DFT results

amorphous HfO2 with 6.7 OH per nm², then modified (added HF: 6.7 per nm²), recoil ejection of H2O from the surface, kick along the outward normal to the group H2O as a whole, which has no covalent bonds to the surface and whose H is outermost, 1.19 nm² cell at 0 K by r²SCAN molecular dynamics (remark: not checked against measurements; a learned potential made the glass) => outward kinetic energy left to the H2O once it has escaped (estimated after a recoil of 1.073 eV) 0.08 eV, outward kinetic energy left to the H2O once it has escaped (estimated after a recoil of 1.788 eV) 0.81 eV